First-principles data

Ta4Ti [R-3m, rhombohedral] ((0001) biaxial strain, ε = -2.4%) was studied in PBEsol (remark: without LO-TO splitting), where its highest optical phonon frequency at Γ equals 197 cm⁻¹. Within r²SCAN+D3(BJ), NbTi2Te2 [I4/mmm, tetragonal] (remark: without LO-TO splitting) is found to have a highest optical phonon frequency at Γ of 260 cm⁻¹. Within HSE06, InCuBaSi2 [I-4m2, tetragonal] (in the BaCuAlSi2 lattice) (remark: without LO-TO splitting) is found to have a highest optical phonon frequency at Γ of 449 cm⁻¹. ZrCs2Cl6 [P-3m1, trigonal] (+1.5% [1-100] uniaxial strain) was studied in HSE06 (remark: without LO-TO splitting), where its highest optical phonon frequency at Γ equals 320 cm⁻¹.